Calculated properties

DFT-PBEsol run on rhombohedral potassium lutetium iron oxide KLu2FeO6 (R-3) finished: volume = 13.5 Å³/atom